Simulation summary

1. reaction Rh(EtCp)(CO)2* + O* → Rh(EtCp)(CO)* + CO2* on Rh(111): rev-vdW-DF2 stretched Rh-C bond length in the TS geometry (bond breaking) 2.12 Å, carbon-oxygen distance in the activated complex (bond being formed) 1.80 Å, magnitude of the imaginary frequency at the transition state in the rigid-slab approximation 354 1/cm, net Bader charge of the adsorbate at the transition state -0.64 e, change in forward activation energy on including zero-point energy -0.03 eV